DFT results

* SrPdAl (P4/nmm): DFT-r2SCAN C_abs/V of a small sphere in water (400–700 nm) 38 μm²/μm³, C_abs/V of a small sphere in water (700–1350 nm) 3.5 μm²/μm³
* SrBi2As2 (R-3m): r2SCAN+rVV10 C_abs/V of a small sphere in water (400–700 nm) 11 μm²/μm³, C_abs/V of a small sphere in water (700–1350 nm) 7.3 μm²/μm³
* Mg3InSn (P21/m): DFT-r2SCAN C_abs/V of a small sphere in water (400–700 nm) 5.9 μm²/μm³, C_abs/V of a small sphere in water (700–1350 nm) 1.7 μm²/μm³
* FeNi4Rh (P6/mmm): DFT-r2SCAN C_abs/V of a small sphere in water (400–700 nm) 11 μm²/μm³, C_abs/V of a small sphere in water (700–1350 nm) 3.0 μm²/μm³
* ZrNi6Al (P4/mmm): DFT-r2SCAN C_abs/V of a small sphere in water (400–700 nm) 13 μm²/μm³, C_abs/V of a small sphere in water (700–1350 nm) 2.7 μm²/μm³
* Pd8Zn (I4/mmm): DFT-r2SCAN C_abs/V of a small sphere in water (400–700 nm) 17 μm²/μm³, C_abs/V of a small sphere in water (700–1350 nm) 3.2 μm²/μm³
* Y4PdAu3 (Pmm2): DFT-r2SCAN C_abs/V of a small sphere in water (400–700 nm) 29 μm²/μm³, C_abs/V of a small sphere in water (700–1350 nm) 5.5 μm²/μm³
* Ti2NbV (F-43m): DFT-r2SCAN C_abs/V of a small sphere in water (400–700 nm) 12 μm²/μm³, C_abs/V of a small sphere in water (700–1350 nm) 5.4 μm²/μm³